{"formula": "V_W near the a-HfO2/1L-WSe2 interface", "case": "3.2 Å into monolayer WSe2 from interface 2, site bonded to 6 Se", "xc": "TASK", "remark": "one site in one model; shallow levels aren't counted; the carrier is trapped on other atoms nearby; a broken-symmetry spin state", "lowest-energy charge state when the Fermi level lies at the monolayer WSe2 valence-band edge [e]": 0.00, "q_stable (E_F = E_CBM of monolayer WSe2) [e]": -3}
{"formula": "V_Se near the a-Al2O3/1L-WSe2 interface", "case": "1.6 Å from interface 1 in monolayer WSe2", "xc": "HSE06+D3(BJ)", "remark": "one site in one model; shallow levels aren't counted; includes a wider rearrangement of the stack", "lowest-energy charge state when the Fermi level lies at the monolayer WSe2 valence-band edge [e]": 0.00, "q_stable (E_F = E_CBM of monolayer WSe2) [e]": -1}